First-principles data

* NbCuGe (I4/mmm): r²SCAN G-modulus 85.9 GPa, Young's modulus (Y) 222 GPa, Poisson's ratio ν 0.29, ρ 8.60 g/cm³, hydrostatic bulk modulus 178 GPa, Ranganathan–Ostoja-Starzewski anisotropy index 0.51
* La<sub>2</sub>MgO<sub>4</sub> (Cmce): r²SCAN G-modulus 78.2 GPa, Young's modulus (Y) 195 GPa, Poisson's ratio ν 0.25, ρ 6.32 g/cm³, hydrostatic bulk modulus 126 GPa, Ranganathan–Ostoja-Starzewski anisotropy index 0.20
* BaPd<sub>4</sub>Si<sub>4</sub> (I4/m): r²SCAN G-modulus 41.2 GPa, Young's modulus (Y) 110 GPa, Poisson's ratio ν 0.34, ρ 6.81 g/cm³, hydrostatic bulk modulus 115 GPa, Ranganathan–Ostoja-Starzewski anisotropy index 1.6
* LuBi<sub>2</sub>O<sub>4</sub>Cl (P4/mmm): r²SCAN G-modulus 43.1 GPa, Young's modulus (Y) 110 GPa, Poisson's ratio ν 0.27, ρ 8.76 g/cm³, hydrostatic bulk modulus 71.4 GPa, Ranganathan–Ostoja-Starzewski anisotropy index 1.9